Computed values

BN (F-43m), complex of a Si-on-B substitution and H in an interstitial position, charge +1, spin 1/2, about C3v symmetry, nucleus: B with 4 N at 1.53 to 1.60 Å and 1 H at 1.60 Å, 1.6 Å from the atom with the most spin, mean of 3 alike by PBEsol on HSE06 geometries (remark: this charge is never the stable one) -> isotropic component of the boron-11 hyperfine interaction 16.8 MHz, A_dip(¹¹B) (A∥ = A_iso + 2A_dip) 1.74 MHz, ¹¹B nuclear quadrupole coupling eQV_zz/h -0.57 MHz, ∫(ρ↑ − ρ↓) dV over the atom's Voronoi cell 0.007 electrons